CuInP2S6-type monolayer of CuInP2Se6 at the transition state of uniform reversal with its dipole opposite to the polar form's, the polar form is taken with its dipole pointing up, in an applied vertical field D/ε0, positive upward, atoms held fixed
functional: r2SCAN+rVV10
remark: not checked against measurements
energy relative to its polar form at -2 V/nm: 100.78 meV per 10-atom cell
energy relative to its polar form at -1 V/nm: 107.91 meV per 10-atom cell
energy relative to its polar form at -0.4 V/nm: 112.27 meV per 10-atom cell
energy relative to its polar form at 0 V/nm: 115.20 meV per 10-atom cell
energy relative to its polar form at 0.4 V/nm: 118.17 meV per 10-atom cell
energy relative to its polar form at 1 V/nm: 122.65 meV per 10-atom cell